| Formula | Space group | Functional | Result |
|---|---|---|---|
| Zn9Ag2Y3 | Immm | DFT (r2SCAN) | EFG tensor eigenvalue Vzz for Ag -4.01 ×10²¹ V/m²; electric field gradient asymmetry η at the silver nucleus 0.96 |
| MgLaCa2 | P4mm | DFT (r2SCAN) | EFG tensor eigenvalue Vzz for La 0.37 ×10²¹ V/m²; electric field gradient asymmetry η at the lanthanum nucleus 0.00; unsigned quadrupole coupling constant (QCC) of La 1.85 MHz; highest La NQR frequency 0.396 MHz; EFG tensor eigenvalue Vzz for Mg 0.34 ×10²¹ V/m²; electric field gradient asymmetry η at the magnesium nucleus 0.00 |
| TaLiNa2S4 | P-42m | r2SCAN+rVV10 | EFG tensor eigenvalue Vzz for S -0.99 ×10²¹ V/m²; electric field gradient asymmetry η at the sulfur nucleus 0.71; unsigned quadrupole coupling constant (QCC) of S 1.67 MHz; highest S NQR frequency 0.901 MHz |
| Np2Tl3LiTe6 | C2/m | r2SCAN+rVV10 | EFG tensor eigenvalue Vzz for Li -0.014 ×10²¹ V/m²; electric field gradient asymmetry η at the lithium nucleus 0.10; unsigned quadrupole coupling constant (QCC) of Li 0.013 MHz; highest Li NQR frequency 0.007 MHz |